Calculations on FeAu2Ni4 (R-3m) with EAM (force field) yield a G_VRH of 40.57 GPa, an E_VRH of 110.4 GPa, a single-crystal elastic constant C11 of 195.0 GPa, a single-crystal elastic constant C12 of 102.8 GPa, a single-crystal elastic constant C13 of 89.93 GPa and a single-crystal elastic constant C33 of 228.8 GPa. With PET-OMat-S (machine-learned potential), we obtain for Hf3N6Ti2Zr (P-1, No. 2) a G_VRH of 141.6 GPa, an E_VRH of 356.8 GPa, a ν_VRH of 0.260, a longitudinal sound velocity vl (polycrystalline) of 6.600 km s⁻¹, a transverse acoustic velocity vT in polycrystalline form of 3.760 km s⁻¹ and a Debye temperature ΘD from the average sound velocity of 557.1 K. Calculations on AlGa3Sb5Tl (R3m, No. 160) with PET-MAD-S 1.6+D3(BJ) (machine-learned potential) yield a G_VRH of 24.19 GPa, an E_VRH of 62.12 GPa, a single-crystal elastic constant C11 of 83.71 GPa, a single-crystal elastic constant C12 of 30.75 GPa, a single-crystal elastic constant C13 of 26.57 GPa and a single-crystal elastic constant C33 of 96.18 GPa. Calculations on ordered Mg0.2Cd0.8O (R3m, No. 160) with DFT (LDA) yield a G_VRH of 18.36 GPa, an E_VRH of 52.37 GPa, a single-crystal elastic constant C11 of 146.4 GPa, a single-crystal elastic constant C12 of 97.76 GPa, a single-crystal elastic constant C13 of 98.85 GPa and a single-crystal elastic constant C33 of 189.4 GPa.